Calculated properties

B3LYP-D4/C-PCM predicts that the first intermediate on the Si–N cleavage pathway for H$_2$PO$_4$⁻ attack on the SiN_x model cluster Si(NH$_2$)(OH)$_2$-NHSiH$_3$ in water (3 further explicit waters, etchant at 1 mol/L, associative path; at this point: adduct) has an interatomic distance r(Si-N) for the bond to the departing group of 1.732 angstrom.
B3LYP-D4/C-PCM predicts that the first intermediate in the aqueous cleavage of the Si-N bond of SiF2-NH in the ring SiF2NH(SiH2NH)3 (a cluster model of silicon nitride) by HF2⁻ (3 further explicit waters, etchant at 1 mol/L, associative path; at this point: adduct) has an interatomic distance r(Si-N) for the bond to the departing group of 1.727 angstrom.
ωB97X-D3(BJ) predicts that the homogeneous gas-phase protolytic reaction between Si(CH$_3$)$_3$(NH$_2$) and NH$_3$ producing Si(CH$_3$)$_2$(NH$_2$)$_2$ and CH$_4$ has a Si–N internuclear separation for the new bond in the first-listed product of 1.72 angstrom, a Mayer bond index for the Si-N bond formed in the first product of 1.18, a net atomic charge of Si in the first product by Hirshfeld partitioning of 0.43 e, a r_H–C (new bond in product 2) of 1.10 angstrom and a second-product Mayer bond order for the newly created H–C bond of 1.00.
B3LYP-D4/C-PCM gives the intermediate in the aqueous cleavage of the Si-N bond of Si(OH)3-NH2 (a cluster model of silicon nitride) by HF2⁻ (4 further explicit waters, etchant at 1 mol/L, associative path; at this point: adduct) an interatomic distance r(Si-N) for the bond to the departing group of 1.966 angstrom, a Si-F bond length (entering group) of 1.732 angstrom and an angle subtended at the central atom by the added group and the leaving group of 177 degrees.
B3LYP-D4/C-PCM gives the second transition state of water-phase Si-N scission in the silicon nitride model Si(NHSiH$_3$)(NH$_2$)$_2$-NHSiH$_3$ by a H$_3$PO$_4$/H$_3$O⁺ etchant (3 further explicit waters, etchant at 1 mol/L, its parts already together, associative path; at this point: H transfer) an interatomic distance r(Si-N) for the bond to the departing group of 1.803 angstrom and a magnitude of the imaginary vibrational frequency of 981 cm-1.
B3LYP-D4/C-PCM predicts that the second transition state in the aqueous cleavage of the Si-N bond of Si(CH3)(OH)2-NHSiH3 (a cluster model of SiCN) by HF with H3PO4 (3 further explicit waters, etchant at 1 mol/L, its parts already together, associative path; at this point: Si-N breaks) has an interatomic distance r(Si-N) for the bond to the departing group of 2.439 angstrom and a magnitude of the imaginary vibrational frequency of 151 cm-1.
B3LYP-D4/C-PCM gives TS3, H$_3$PO$_4$-assisted Si-N hydrolysis of SiF$_3$-NHCH$_3$ (SiCN cluster), aq. (3 further explicit waters, etchant at 1 mol/L, associative path; at this point: Si-O forms) an interatomic distance r(Si-N) for the bond to the departing group of 1.910 angstrom, a magnitude of the imaginary vibrational frequency of 86 cm-1, a length of the partially formed Si-O bond of 2.889 angstrom and an angle between the incoming and leaving groups at the reaction center of 96 degrees.